Computed values

According to DFT-r2SCAN, IrPtAl2 [P4/mmm] has a Fermi-level DOS projected onto Pt 5d orbitals (per eV per Pt atom) of 0.18, a Fermi-level DOS projected onto Ir 5d orbitals (per eV per Ir atom) of 0.49 and a Fermi-level DOS projected onto Al 3p orbitals (per eV per Al atom) of 0.16.
According to DFT-r2SCAN, Y4PSeS2 [P2/m, #10] has a Fermi-level DOS projected onto Y 4d orbitals (per eV per Y atom) of 0.61, a Fermi-level DOS projected onto P 3p orbitals (per eV per P atom) of 0.068, a Fermi-level DOS projected onto Se 4p orbitals (per eV per Se atom) of 0.075 and a Fermi-level DOS projected onto S 3p orbitals (per eV per S atom) of 0.063.
According to DFT-r2SCAN, TaFe4In [F-43m, #216] has a Fermi-level DOS projected onto Ta 5d orbitals (per eV per Ta atom) of 0.41, a Fermi-level DOS projected onto Fe 3d orbitals (per eV per Fe atom) of 0.32, a Fermi-level DOS projected onto In 5s orbitals (per eV per In atom) of 0.027 and a Fermi-level DOS projected onto In 5p orbitals (per eV per In atom) of 0.24.
According to DFT-r2SCAN, Y4AlTe [Pnma, #62] has a Fermi-level DOS projected onto Y 4d orbitals (per eV per Y atom) of 0.87, a Fermi-level DOS projected onto Al 3p orbitals (per eV per Al atom) of 0.19, a Fermi-level DOS projected onto Te 5s orbitals (per eV per Te atom) of 0.010 and a Fermi-level DOS projected onto Te 5p orbitals (per eV per Te atom) of 0.051.
According to r2SCAN+rVV10, SrCa2Cu2 [Cmc21] has a Fermi-level DOS projected onto Sr 4d orbitals (per eV per Sr atom) of 0.78, a Fermi-level DOS projected onto Ca 3d orbitals (per eV per Ca atom) of 0.48 and a Fermi-level DOS projected onto Cu 3d orbitals (per eV per Cu atom) of 0.055.
According to DFT-r2SCAN, Y3IrC4 [Immm] has a Fermi-level DOS projected onto Y 4d orbitals (per eV per Y atom) of 0.41, a Fermi-level DOS projected onto Ir 5d orbitals (per eV per Ir atom) of 0.39 and a Fermi-level DOS projected onto C 2p orbitals (per eV per C atom) of 0.21.
According to DFT-r2SCAN, Y2Pt3ZnGe4 [P-4m2, #115] has a Fermi-level DOS projected onto Y 4d orbitals (per eV per Y atom) of 0.35, a Fermi-level DOS projected onto Pt 5d orbitals (per eV per Pt atom) of 0.18, a Fermi-level DOS projected onto Zn 3d orbitals (per eV per Zn atom) of 0.011, a Fermi-level DOS projected onto Ge 4s orbitals (per eV per Ge atom) of 0.037 and a Fermi-level DOS projected onto Ge 4p orbitals (per eV per Ge atom) of 0.25.
At the DFT-r2SCAN level, SrGa6 [P4/mmm, #123] shows a Fermi-level DOS projected onto Sr 4d orbitals (per eV per Sr atom) of 0.53, a Fermi-level DOS projected onto Ga 4s orbitals (per eV per Ga atom) of 0.037 and a Fermi-level DOS projected onto Ga 4p orbitals (per eV per Ga atom) of 0.21.